Calculated properties

Compound	Space group	System	Theory	Remark	Result
ScN	Fm-3m	(110) surface, 15.9 Å slab, with a stepped cut in a cell of 4.50 × 6.36 Å, for the outermost N atom	DFT-r2SCAN	-	Bader effective charge Q -1.84 e; nearest N–Sc separation 2.085 Å
unsupported single-layer h-BN containing one N monovacancy (V_N) with a single F atom on it	-	after relaxation the defect differs on its two sides, one called upper	transition-state theory on RPBE-D3(0) on r²SCAN+rVV10 geometries	not checked against measurements; only between two bound sites, not for getting free; leaving the opening costs more; rough, by a factor of ten or more; no tunnelling	log10 of the barrier-crossing rate through the sheet in s⁻¹, guest landed from above, 25 °C -52.3; log10 of the barrier-crossing rate through the sheet in s⁻¹, guest landed from above, 400 °C -16.1
amorphous GaZnO_x (Ga/Zn = 5/1)	-	Ga atom (bonded to 4 O at 1.82 to 1.89 Å), no defects, quench #8	HSE06 on r²SCAN geometries	such values missed their lab check; a learned potential made the glass	nuclear quadrupole coupling constant C_Q of ⁷¹Ga 14.4 MHz
hydroxylated (001) face of monoclinic-phase ZrO2 bearing 7.5 bridging OH groups per square nanometer	-	surface O atom (bonded to H and 2 Zr; donating an H bond to O; 0.2 Å below the adsorbate-free surface's top heavy atom) beside the adsorbed product of the step O-HfCl3* + H2O → O-HfCl2(OH)* + HCl (earlier: HfCl4 binds at O-H and loses Cl as HCl), θ = 0.93 nm⁻²	r²SCAN on r²SCAN+rVV10 geometries	the product may have lower forms	ground-state partial charge on O from Bader analysis -1.32 e; Bader charge on core-ionised O, counting the hole's positive charge -0.81 e